{"compound": "RuNiAl2", "space_group": "P4/mmm", "system": "(110) surface, 4.2 Å film", "method": "SevenNet-0 (machine-learned potential)", "γ_surf [J/m2]": 1.73}